DFT results

Within rev-vdW-DF2, tungsten-site vanadium in WOCl4 (I4) (1 in 5) is found to have a net spin moment of the cell of 0.999 μB and a largest spin moment on one atom of 0.171 μB.

Within GGA-PBEsol, a ScCoPtGa(110) slab (F-43m) (6.5 Å film) is found to have a mean distance to the nearest neighbour of 2.550 Å, a distance between the film's outermost nuclei of 4.609 Å and a shortest distance between two atoms of 2.402 Å.

Within LDA+U, PuCl3 (P63/m) (remark: doubtful) is found to have a density of states within about 0.4 eV of the Fermi level of 0.652 states/eV per atom and a spin polarisation near the Fermi level of 100 %.

Cd2Zn2TeS3 (Cm) was studied in PET-MAD-S 1.6+D3(BJ) (machine-learned potential), where its transverse speed of sound in a polycrystal equals 2.006 km/s and its elastic Debye temperature equals 232.4 K.